Simulation summary

formula & symmetry & case & theory & remark & result \\
\hline
layered hexagonal AlN co-doped with 8.33 cat% Zn and 8.33 cat% Si, held flat & - & on a wurtzite-phase (0001) template at -3% epitaxial strain, single quasirandom Al40Zn4Si4N48 supercell & DFT (r2SCAN) & not checked against measurements & total energy difference with respect to the wurtzite-phase film 683.9 meV per formula unit \\
freestanding Hf0.5Zr0.5O2 membrane with (111) faces and 8 cation layers, derived from the monoclinic P21/c polymorph & - & Hf planes alternating with Zr planes, H2O coverage: 4 per 49 Å² cell on each face & r2SCAN+rVV10 & not checked against measurements; sensitive to the arrangement of H & cation layer 7 effective coordination number (layers numbered from the higher-vacuum-level side) 6.7; cation layer 8 effective coordination number (layers numbered from the higher-vacuum-level side) 6.7 \\
(101) surface of α-cristobalite SiO2 with 4.9 F/nm² & - & ligand transfer F* + Zn(CH3)2 → CH3* + ZnF(CH3), which hands CH3 to a top Si atom (originally bonded to 3 O and 1 F), A = 1.63 nm² per surface cell & transition-state theory on RPBE//r2SCAN+rVV10 & r2SCAN+rVV10 missed its lab check on barriers & log10 of the pseudo-first-order rate constant in s⁻¹ per free site, from the gas at 1 Torr and 150 °C -20.9; log10 of the pseudo-first-order rate constant in s⁻¹ per free site, from the gas at 1 Torr and 250 °C -16.7; log10 of the pseudo-first-order rate constant in s⁻¹ per free site, from the gas at 1 Torr and 350 °C -13.9 \\
amorphous 10:1:1 indium-gallium-zinc oxide & - & In atom (with a share of the trapped electrons; neighbours O at 2.08, 2.16, 2.30 and 2.34 Å; nearest metal Ga at 3.25 Å; 1.74 Å from the defect) at an O vacancy (charge 0; the missing O was bonded to 4 In; nearest metals In at 1.7 Å, In at 2.3 Å, In at 2.6 Å, In at 2.7 Å and Ga at 3.4 Å) & DFT (r2SCAN) & a learned potential made the glass; it may ionize in a larger cell & s-electron gain inside the atomic sphere vs. the same atom with no defect 0.11 \\
reaction AlH3(N(CH3)3)(g) + 1/2 [RhCl3]2(g) → Rh(s) + AlCl3(g) + N(CH3)3(g) + 3/2 H2(g) & - & - & RPBE//rev-vdW-DF2 & this method missed its lab check, putting depositions too far uphill & reaction energy (electronic) -4.69 eV; reaction Gibbs energy at 200 °C with all gaseous species at partial pressures of 1 bar -5.88 eV; reaction Gibbs energy at 300 °C with all gaseous species at partial pressures of 1 bar -6.11 eV; reaction Gibbs energy at 400 °C with all gaseous species at partial pressures of 1 bar -6.34 eV \\
isolated neutral Se–Hf atom pair & - & pair energy minus the sum of the isolated-atom energies, lowest state found & scalar-relativistic Hartree-Fock & not checked against measurements; lacks spin-orbit coupling, which matters here & interaction energy at a separation of 1 Å 196.0 eV; interaction energy at a separation of 1.1 Å 126.3 eV; interaction energy at a separation of 1.2 Å 82.54 eV; interaction energy at a separation of 1.3 Å 54.55 eV; interaction energy at a separation of 1.4 Å 36.46 eV; interaction energy at a separation of 1.5 Å 23.36 eV \\
amorphous 2:2:1 indium-gallium-zinc oxide & - & O atom (bonded to 2 In and 1 Ga at 1.90 to 2.10 Å), melt-quench model no. 5, without defects & r2SCAN with semicore states & such values missed their lab check; a learned potential made the glass & ¹⁷O quadrupole coupling constant (C_Q) 4.85 MHz \\
borophosphosilicate glass with three B and two P to 14 Si (modelled as Si28B6P4O75) & - & reaction B-O + HF → B-F + H-O of one molecule with one B-O bond, at one 1.36 Å bond picked as typical, with the attacked B bonded to 3 O, and the leaving O to 1 B and 1 Si at an angle of 127° to the bond, at the transition state & r2SCAN+rVV10 & the glass is a bond-switching model; the attacked bond doesn't fully break & q_Bader(attacked B) 2.45 e; Bader charge on the leaving O atom -1.55 e; Bader charge q of the F from the incoming molecule -0.77 e; net Bader charge on the transferring H 0.69 e \\
amorphous Si3N4 with 4.3 NH2 and 4.3 NH per nm² & - & reaction [C2H3O2]* + Ru(PhEt)(Et-chd) → [C2H3O2]Ru(PhEt)* + Et-chd (Ru(PhEt)(Et-chd) = (1-ethyl-1,4-cyclohexadiene)(ethylbenzene)ruthenium) at a full inhibitor layer of acetic acid (bound by AcOH + NH2* → C2H3O2* + NH3; 4.3 per nm²), 1.16 nm² cell, gas at 10 Pa & transition-state theory on HSE06-D3(BJ)//r2SCAN+rVV10 & not checked against measurements; crowded by its periodic images; from a constrained structure, not a true saddle; its edge-sharing tetrahedra may be unusually reactive; one patch of a glass that a learned potential made; the products lie above the transition state; the slab has a lower form; with estimated vibrations & lg(r_net / s⁻¹) per site, competing pathways excluded, T = 150 °C -20.4; lg(r_net / s⁻¹) per site, competing pathways excluded, T = 250 °C -16.4; lg(r_net / s⁻¹) per site, competing pathways excluded, T = 350 °C -13.7 \\
bare GaN(10-10) & - & reaction SiMe3(NMe2) → SiMe3* + NMe2* (dissociative adsorption), 0.99 nm² cell & ωB97M-V//r2SCAN+rVV10 & r2SCAN+rVV10 missed its lab check on barriers & activation energy from the adsorbed state 0.46 eV; ΔE‡ measured from the infinitely separated reactants -1.38 eV; reverse activation barrier E_a(rev) 1.02 eV \\
diamond cubic silicon & Fd-3m & Ag_i defect, +1 charge state, 1 × 10²⁰ defects per cm³, excluding phonon scattering by free carriers & PBEsol (partly with r2SCAN force constants) + T-matrix and Boltzmann transport & the same calculation in r2SCAN missed its lab check on dopants that give free carriers & lattice contribution to the thermal conductivity at 200 K 72.9 W/mK; lattice contribution to the thermal conductivity at 400 K 42.9 W/mK; lattice contribution to the thermal conductivity at 600 K 31.0 W/mK \\
interstitial molecular O2 in amorphous In-Ga-Zn-O with In:Ga:Zn of 1:2:1 & - & void-adjacent site where it sits as triplet O2 in charge state 0, neither O bonded to a metal & hybrid DFT (HSE06) & a learned potential made the glass; not checked against measurements, and a related check on crystals missed; one site in one model; includes a lasting rearrangement of the glass & effective electron correlation energy (U) -0.20 eV \\
Fe(C2O4)3³⁻ (aq) & - & distorted octahedral, sextet, ligand bound by 6 carboxyl O; ligand, in any protonation state: oxalate & ωB97M-V/SMD//B3LYP-D4 with no outer waters & - & intrinsic atomic orbital partial charge on iron 1.90 e; mean intrinsic atomic orbital charge per oxalate ligand -1.63 e; spin population on Fe 4.31 \\
hydroxylated α-Al2O3(0001), with 15.3 bridging OH per nm² & - & surface O atom (bonded to H and 2 Al, and to Zn of the adsorbate; donating 2 H bonds to O; level with the adsorbate-free surface's top heavy atom) beside intact adsorbed ZnMe2, coverage 0.73 per nm² & r2SCAN on r2SCAN+rVV10 geometries & - & ground-state Bader charge of O -1.50 e; Bader charge of O with the core hole (hole charge included) -0.93 e \\
3C-SiC & F-43m & Y on Si's site, charge -1, no free-carrier scattering, 1e20 defects/cm³ & PBEsol (partly with r2SCAN force constants) + T-matrix and Boltzmann transport & the same calculation in r2SCAN missed its lab check on dopants that give free carriers; the defect's scattering is probably a little low; may not be converged in the phonon mesh; from a small supercell, whose images affect the defect strongly & lattice contribution to the thermal conductivity at 200 K 246 W/mK; lattice contribution to the thermal conductivity at 400 K 149 W/mK; lattice contribution to the thermal conductivity at 600 K 108 W/mK \\
bare Ru(0001) & - & Cl atom (bonded to 3 Ru of the surface; one of 3 alike) of reacted GeCl4 (split into ClGe (on Ru) and 3 × Cl (on Ru)), coverage 0.99 per nm² & r2SCAN+rVV10 & other products may be lower & distance from Cl to the nearest surface Ru atom 2.46 Å; distance from Cl to the farthest surface Ru atom bonded to it 2.50 Å; vertical position with respect to the top non-H surface atom prior to adsorption 1.9 Å \\